First-principles data

SG4 predicts that Ca2Cu3InSn4 (P-4m2) has an electronic density of states near the Fermi level (within about 0.4 eV) of 0.260 states/eV per atom.
PBEsol gives ZnAu4Ba2Ge3 (P-4m2, tetragonal) an electronic density of states near the Fermi level (within about 0.4 eV) of 0.440 states/eV per atom.
PBEsol predicts that AgS2 (Pa-3, cubic) has an electronic density of states near the Fermi level (within about 0.4 eV) of 0.434 states/eV per atom.
r²SCAN+SOC predicts that SnSi7GeC (Cm) has an electronic density of states near the Fermi level (within about 0.4 eV) of 0.083 states/eV per atom.
rev-vdW-DF2 gives the Cd_Ag defect in ZnCuAgGeTe4 (I-4, tetragonal) (20% Cd) an electronic density of states near the Fermi level (within about 0.4 eV) of 0.206 states/eV per atom.
PBEsol gives the Hf_Zr defect in PbZr2O2 (I4/mmm, tetragonal) (10% Hf) an electronic density of states near the Fermi level (within about 0.4 eV) of 0.455 states/eV per atom.
MVS gives a neutral Ag-on-La antisite (17-fold site) in La3Ag5Zn6 (C2/m) (28-atom cell) an electronic density of states near the Fermi level (within about 0.4 eV) of 0.526 states/eV per atom.
vdW-DF3-opt1 gives the neutral Se_Zr defect in In3TiZr3Se8 (R-3m, rhombohedral) (30-atom cell) an electronic density of states near the Fermi level (within about 0.4 eV) of 0.378 states/eV per atom.
HISS predicts that the neutral V_Ge defect (site 1 of 3) in Ni3CuY2Ge4 (P-4m2, tetragonal) (30-atom cell) has an electronic density of states near the Fermi level (within about 0.4 eV) of 0.346 states/eV per atom.
PBEsol predicts that the Ta_Nb defect in AlMn3Nb2 (P63/mmc, hexagonal) (1 in 12) has an electronic density of states near the Fermi level (within about 0.4 eV) of 1.164 states/eV per atom, a spin polarization near the Fermi level of 39.86 %, a total magnetization of the cell of 10.44 Bohr magnetons and a largest local magnetic moment (spin contribution) of 0.721 Bohr magnetons.
HSE06 predicts that a neutral Pt vacancy in Sc3Ru2Pt (P-3m1) (36-atom cell) has an electronic density of states near the Fermi level (within about 0.4 eV) of 0.396 states/eV per atom.
PBEsol predicts that TaNbRh6 (P4/mmm) has an electronic density of states near the Fermi level (within about 0.4 eV) of 0.610 states/eV per atom and a mixing energy relative to TaRh3 and NbRh3 in the Pm-3m structure of 0.675 meV/atom.
r²SCAN gives the Rh_Si defect in Heusler FeCo2Si (1 in 8) (remark: doubtful) an electronic density of states near the Fermi level (within about 0.4 eV) of 0.354 states/eV per atom and a total magnetization of the cell of 47.2 Bohr magnetons.
HSE06 gives MoSi2 (Pnma, orthorhombic) an electronic density of states near the Fermi level (within about 0.4 eV) of 0.060 states/eV per atom.
EV93 predicts that InCu2BaS4 (I-42m, tetragonal) (remark: doubtful: the average over energy may be far from the value at the Fermi level itself, and can even change the other way) has an electronic density of states near the Fermi level (within about 0.4 eV) of 0.351 states/eV per atom.
LDA (VWN) predicts that GaZnAl2Ni3 (C2/m, monoclinic) has an electronic density of states near the Fermi level (within about 0.4 eV) of 0.486 states/eV per atom.
r²SCAN gives the neutral H_i defect in Cu4ScLa (P6/mmm, hexagonal) (24-atom cell) an electronic density of states near the Fermi level (within about 0.4 eV) of 0.652 states/eV per atom.
vdW-DF2 gives the neutral Ni_Ti defect in GaNi2Ti (P4/mmm, tetragonal) (32-atom cell) an electronic density of states near the Fermi level (within about 0.4 eV) of 0.766 states/eV per atom.
SOGGA gives AlV2C MAX phase (P63/mmc, hexagonal) an electronic density of states near the Fermi level (within about 0.4 eV) of 0.526 states/eV per atom.
HSEsol predicts that the neutral V_Ce defect in Rh12Ce4Si (Im-3m, cubic) (34-atom cell) has an electronic density of states near the Fermi level (within about 0.4 eV) of 0.722 states/eV per atom.
HSE06 gives the neutral Zr_Rh defect in CuRhZrSi2 (I-4m2, tetragonal) (25-atom cell) an electronic density of states near the Fermi level (within about 0.4 eV) of 0.348 states/eV per atom.
PBEsol gives the neutral Cu_Pt defect (5-fold site) in Ga4CuPt3Y2 (P-4m2, tetragonal) (30-atom cell) (remark: doubtful: it relaxed to a cell whose proportions differ from the given one's by over 8%) an electronic density of states near the Fermi level (within about 0.4 eV) of 0.519 states/eV per atom.
PBEsol gives the neutral V_Al defect (next to 6 Al, 2 Co, 2 Ir and 4 Ni) in Al3NiCoIr (Amm2, orthorhombic) (24-atom cell) an electronic density of states near the Fermi level (within about 0.4 eV) of 0.426 states/eV per atom, a spin polarization near the Fermi level of 7.45 %, a total magnetization of the cell of 1.38 Bohr magnetons and a largest local magnetic moment (spin contribution) of 0.302 Bohr magnetons.
PBEsol predicts that O substituting for N in Sc4SnBiN2 (P-6m2) (1 in 8) has an electronic density of states near the Fermi level (within about 0.4 eV) of 0.442 states/eV per atom.